Calculated properties

formula & system & method & remark & result \\
\hline
gallium zinc oxide (amorphous, 1 Ga per 1 Zn) & Ga atom (bonded to 4 O; 3.85 Å from the defect) (the higher in coupling of 2 such) at an O vacancy (charge +2; the missing O was bonded to 1 Ga and 3 Zn; nearest metals Ga at 2.1 Å, Zn at 2.7 Å, Zn at 2.8 Å, Zn at 2.9 Å and Ga at 3.2 Å) & DFT-r2SCAN & such values missed their lab check; a learned potential made the glass; includes a lasting rearrangement of the glass & quadrupole coupling C_Q of ⁷¹Ga 18.1 MHz; field-gradient asymmetry η 0.51 \\
gas-phase ligand exchange Cu(P(CH3)3)(acac) + Al(CH3)3 → Cu(P(CH3)3)(CH3) + Al(acac)(CH3)2 & acac: acetylacetonate & PBE0-D3(BJ)//ωB97X-D3(BJ) & not checked against measurements; a far lower saddle may exist & activation enthalpy at 298 K (from separated reactants, singlet path) -35.8 kJ/mol \\
tetragonal GeO$_{2}$ & B interstitial ($\mathrm{B_{i}}$), in the q = +3 charge state & DFT-PBEsol & - & on-site force constant of B (softest direction) 23.5 eV/Å²; on-site force constant of B (intermediate direction) 31.6 eV/Å²; on-site force constant of B (stiffest direction) 31.6 eV/Å² \\
SiH2(NEt2)2 adsorbed on bare GaAs(110) & coverage 0.55 × 10¹⁴ cm⁻², molecular state & RPBE-D3//r²SCAN+rVV10 & the same calculation in r2SCAN+rVV10 missed its lab check & adsorption energy (negative if bound) -0.74 eV \\
bare monoclinic HfO2(-111) & one impact of a neutral 50 eV Kr atom, incident along the normal, on a line that passes 0.80 Å from O 1.2 Å below the top and 1.59 Å from Hf 1.2 Å below the top, slab at 0 K, at the moment of the greatest force on the projectile & RPBE on r²SCAN geometries & not checked against measurements; one trajectory, not a mean & potential energy (relative to the slab at rest and the projectile far away) 20.38 eV \\
gaseous HfCl4(NHMe2) & name: tetrachloro(dimethylamine)hafnium & binary-encounter-Bethe (BEB) theory on G0W0 levels//ωB97X-D3(BJ) & not checked against measurements & electron-impact ionization rate coefficient (Maxwellian electrons, kT = 2 eV) 4.6e-16 m³/s; electron-impact ionization rate coefficient (Maxwellian electrons, kT = 3 eV) 4.6e-15 m³/s; electron-impact ionization rate coefficient (Maxwellian electrons, kT = 5 eV) 3.3e-14 m³/s; electron-impact ionization rate coefficient (Maxwellian electrons, kT = 10 eV) 1.8e-13 m³/s \\
solid W(C12H21N2)2(NtBu)O (C12H21N2 has SMILES Cc1c(C(C)(C)C)n[n-]c1C(C)(C)C) & molecular crystal, space group P-1, 4 formula units per primitive cell, hypothetical packing copied from the Mo analogue & r²SCAN-D4//rev-vdW-DF2 & the same calculation in rev-vdW-DF2 missed its lab check on differences between like compounds & static sublimation energy (no vibrations) 144.9 kJ/mol; sublimation enthalpy at 298 K (estimated as the static energy minus 2RT) 139.9 kJ/mol; D4 dispersion part of the static sublimation energy 105.3 kJ/mol \\
InGaZnO4 (R3m) with Ti on 4% of the In sites (4.9×10²⁰ cm⁻³) & crystal with Ga and Zn in separate layers, periodic array of neutral dopants, at the undoped r2SCAN lattice, no spin-orbit coupling & TASK on r²SCAN geometries & the same calculation in HSE06 missed its lab check; dopant states pin the Fermi level, so the carrier count is an estimate & rise of the absorption edge (undoped host with as many electrons in rigid bands) 0.651 eV; optical effective mass (undoped host with as many electrons in rigid bands) 0.359 m_e; unscreened plasma energy (undoped host with as many electrons in rigid bands) 1.26 eV \\